DFT results

amorphous InGaZnO4 of low density (5.24 g/cm³), Ga atom (bonded to 4 O at 1.80 to 1.96 Å), defect-free, quenched sample 6; r2SCAN meta-GGA (remark: such values missed their lab check; a learned potential made the glass); quadrupole coupling C_Q of ⁷¹Ga: -24.9 MHz; field-gradient asymmetry η: 0.79